Calculated properties

formula & symmetry & theory & result \\
\hline
BaCuSn2 & Cmcm & r2SCAN & electrical resistivity along the a axis at room temperature 28 μΩ·cm; 300 K resistivity in the b direction 76 μΩ·cm; c-axis resistivity at room temperature 22 μΩ·cm \\
PtB & P-3m1 & r2SCAN & electrical resistivity along the a axis at room temperature 9.1 μΩ·cm; c-axis resistivity at room temperature 27 μΩ·cm \\
Sc2AsTe & R-3m & r2SCAN & electrical resistivity along the a axis at room temperature 20 μΩ·cm; c-axis resistivity at room temperature 47 μΩ·cm \\
MoPt2 & Immm & PBEsol + SOC & electrical resistivity along the a axis at room temperature 10 μΩ·cm; 300 K resistivity in the b direction 20 μΩ·cm; c-axis resistivity at room temperature 32 μΩ·cm \\
Sc3PtGa5 & P-62m & PBEsol + SOC & electrical resistivity along the a axis at room temperature 33 μΩ·cm; c-axis resistivity at room temperature 21 μΩ·cm \\
Sr2PdAuAs2 & P-6m2 & r2SCAN & electrical resistivity along the a axis at room temperature 13 μΩ·cm; c-axis resistivity at room temperature 4600 μΩ·cm \\
YCoSi2 & Cmcm & r2SCAN & electrical resistivity along the a axis at room temperature 21 μΩ·cm; 300 K resistivity in the b direction 75 μΩ·cm; c-axis resistivity at room temperature 16 μΩ·cm \\
LaOsGe3 & I4mm & r2SCAN & electrical resistivity along the a axis at room temperature 42 μΩ·cm; c-axis resistivity at room temperature 23 μΩ·cm \\
TiMo4 & R-3m & r2SCAN & electrical resistivity along the a axis at room temperature 6.7 μΩ·cm; c-axis resistivity at room temperature 10 μΩ·cm \\
eta-diiron carbide & - & PBEsol & electrical resistivity along the a axis at room temperature 19 μΩ·cm; 300 K resistivity in the b direction 17 μΩ·cm; c-axis resistivity at room temperature 38 μΩ·cm \\
Ba3Al5 & P63/mmc & r2SCAN & electrical resistivity along the a axis at room temperature 140 μΩ·cm; c-axis resistivity at room temperature 120 μΩ·cm \\
Co5Al & Cmmm & PBEsol & electrical resistivity along the a axis at room temperature 8.8 μΩ·cm; 300 K resistivity in the b direction 14 μΩ·cm; c-axis resistivity at room temperature 8.9 μΩ·cm \\